Computed values

formula; symmetry; functional; remark; bulk modulus K [GPa]
VNiSi; P-62m; SevenNet-l3i5 (machine-learned potential); not the ground state; 210
V3GaC2; P63/mmc; PET-OMat-S (machine-learned potential); -; 179